crystal	space group	system	method	remark	result
2×1-reconstructed Si(001) surface with its top layer of Ge, otherwise clean	-	reaction SnH2* → SnH* + H* (decomposition of an adsorbed fragment; the group's H moves to a surface Ge atom that is two bonds from its site) bridging the two atoms of one dimer (Ge and Ge), lateral cell size 2.36 nm²	rev-vdW-DF2//r²SCAN+rVV10	r2SCAN+rVV10 missed its lab check on barriers	activation barrier 0.38 eV; reverse barrier 0.95 eV
hexagonal La2O3	P-3m1	Al on La's site next to Y on La's site, charge +1, spin 1/2, about C1 symmetry, nucleus: O with 1 Y at 2.30 Å, 3 La at 2.41 to 2.50 Å and 1 O at 2.47 Å, 2.47 Å from the atom with the most spin	HSE06 hybrid DFT	a lower, rearranged state exists	net p spin on the atom (in its PAW sphere) 0.180 electrons
Mo2C	Pbcn	dissolved Si, rich limits set by the pure elements or spontaneous vacancies, ignoring other compounds	r2SCAN meta-GGA	this method missed its lab check	equilibrium activation energy of diffusion by Mo vacancies, from its most stable site (Mo-rich) 4.69 eV; equilibrium activation energy of diffusion by Mo vacancies, from its most stable site (C-rich) 4.44 eV
reaction Al(CH3)2(Cp)* → Al(CH3)(Cp)* + CH3* on Al-terminated RuAl(100)	-	-	harmonic transition-state theory on rev-vdW-DF2	this method missed its lab check on barriers; an adsorbate's ring lies on the surface, and has nearly left its metal	log10 of the forward rate constant in s⁻¹ (200 °C) 5.1; log10 of the forward rate constant in s⁻¹ (300 °C) 6.5; log10 of the forward rate constant in s⁻¹ (400 °C) 7.5
Langmuir–Hinshelwood step MoOF4* + Al* → MoOF3* + AlF* on the (110) surface of Mo precovered with 14.3 Al per nm²	-	lateral cell area: 1.12 nm²	harmonic transition-state theory on rev-vdW-DF2	this method missed its lab check on clean surfaces' barriers; an adsorbed state may be short-lived; it may split as it lands; the saddle has no imaginary mode on a rigid slab; may be too fast, as any rise to the separated fragments isn't counted	log10 of the forward rate constant in s⁻¹ (200 °C, per site at unit coverages) 7.1; log10 of the forward rate constant in s⁻¹ (300 °C, per site at unit coverages) 8.1; log10 of the forward rate constant in s⁻¹ (400 °C, per site at unit coverages) 8.8
reaction IrCl(CO)3* → IrCl(CO)2* + CO* on Al/Ir-terminated IrAl(110) precovered with 5.9 CH3 per nm²	-	lateral cell area: 1.02 nm²	optB88-vdW//rev-vdW-DF2	the same calculation in rev-vdW-DF2 missed its lab check on clean surfaces' barriers	activation barrier from the adsorbed reactant 0.39 eV; energy of the transition state relative to the gas-phase reactant -2.10 eV; energy of the transition state less that on the clean surface, both relative to the gas 0.74 eV
the reaction Cu(hfac)(cod)* → Cu(hfac)* + cod* on Al-terminated θ-CuAl2(001) precovered with 1.6 CH3CH(CH2)CH3 per nm²	-	1.83 nm² cell, cod: 1,5-cyclooctadiene, hfac: hexafluoroacetylacetonate	rev-vdW-DF2	this method missed its lab check on clean surfaces' barriers; the layer has a lower arrangement that the search missed; the saddle has no imaginary mode on a rigid slab; the surface itself rearranges; the layer rearranges into a lower form than its reference; further bonds break past the saddle	energy of the transition state relative to the gas-phase reactant -2.31 eV
SiH2I2* → SiHI2* + H* on the Mo/Si-terminated (110) surface of tetragonal MoSi2	-	-	RPBE//rev-vdW-DF2	it probably has a faster way to split	activation barrier from the adsorbed reactant 0.55 eV; energy of the transition state relative to the gas-phase reactant -0.87 eV
amorphous multicomponent oxide with In, Ga and Zn cations in a mole ratio of 5:1:3	-	O atom (bonded to 3 In and 1 Zn at 2.04 to 2.26 Å), quenched sample no. 5, free of defects	r2SCAN meta-GGA	such values missed their lab check; a learned potential made the glass	quadrupole coupling C_Q of ¹⁷O 1.61 MHz; field-gradient asymmetry η 0.70
adsorbate-free Ag(111) surface	-	ordered monolayer of the sulfonic acid C8H18O3S (R-SO3H → RSO3* + ½ H2, R = octyl), molecular coverage 3.47 nm⁻², 1 per periodic cell	BEEF-vdW on rev-vdW-DF2 geometries	not checked against measurements	reaction energy per molecule (from the uncoated surface and the gas, negative if favourable) -1.02 eV; work function of the uncoated surface 4.68 eV
a 6-atom Ni cluster on bare GaN(10-10)	-	lowest flat-lying form	r²SCAN+rVV10	the flat form isn't level	net Hirshfeld spin moment on the cluster 0.2 μB
beta-Ga2O3	C2/m, #12	carbon–vacancy complex (C_O–V_O), on O bonded to 4 Ga at 2.01 Å on average and O bonded to 3 Ga at 1.87 Å on average, magnetization 0 μB per cell at charge +2 and 1 μB per cell at charge +1, not the lowest-energy form at charge +1	DD-r²SCAN	one charge is never the lowest (negative U)	mass-weighted displacement ΔQ between the charge states (+2/+1) 9.20 amu^½ Å; largest displacement of an atom between the charge states (+2/+1) 1.04 Å
Si-Br scission by HF2⁻ (aq., Si(SiH3)3-Br cluster for post-halogen-etch Si)	-	explicit solvation by 6 further H2O, 1 mol dm⁻³ etchant, by an associative mechanism	LC-ωPBE-D3(BJ)/SMD//B3LYP-D4	this method missed its lab check; the change with temperature is unreliable	log10 of the Eyring rate per bond in s⁻¹ (80 °C, 1 mol/L of etchant) 7.2
the gas-phase protolysis SiH2I2 + CH3C(O)OH → SiH2IOC(CH3)(O) + HI	-	-	ωB97M-V//ωB97X-D3(BJ)	-	reaction enthalpy at 298 K -12.7 kJ/mol; Gibbs energy of reaction at 100 °C and 1 bar -5.9 kJ/mol; Gibbs energy of reaction at 200 °C and 1 bar -3.9 kJ/mol; Gibbs energy of reaction at 300 °C and 1 bar -2.1 kJ/mol; Gibbs energy of reaction at 400 °C and 1 bar -0.3 kJ/mol
wurtzite AlN	P63mc	Tc on Al's site, charge +1, spin 1/2, about Cs symmetry, nucleus: N with 3 Al at 1.90 to 1.92 Å and 1 Tc at 1.96 Å, 1.96 Å from the atom with the most spin, mean of 2 alike	HSE06 hybrid DFT	-	principal ¹⁴N hyperfine value (smallest in size) 1.93 MHz; principal ¹⁴N hyperfine value (middle in size) -3.06 MHz; principal ¹⁴N hyperfine value (largest in size) -4.40 MHz; core-polarization part of the isotropic ¹⁴N hyperfine coupling -0.60 MHz
In-P cleavage by aqueous acetic acid in an In(OH)2(H2O)-PH2 cluster representing InP	-	1 M etchant, 3 more waters treated explicitly, bond from the metal to the incoming group forms first	LC-ωPBE-D3(BJ)/SMD//B3LYP-D4	this method missed its lab check; includes the metal's uptake of water; the metal may hold too few waters	Gibbs energy of the reactant complex relative to the separated reactants (25 °C) -20.4 kJ/mol; Gibbs energy of the first transition state relative to the separated reactants (In-O forms, 25 °C) -7.0 kJ/mol; Gibbs energy of the first intermediate relative to the separated reactants (with the bond whole and a new group other than water on the metal, 25 °C) -36.7 kJ/mol; Gibbs energy of the second transition state relative to the separated reactants (In-O forms, 25 °C) -33.7 kJ/mol; Gibbs energy of the second intermediate relative to the separated reactants (with the bond whole and a new group other than water on the metal, 25 °C) -44.0 kJ/mol; Gibbs energy of the third transition state relative to the separated reactants (H transfer, 25 °C) 42.3 kJ/mol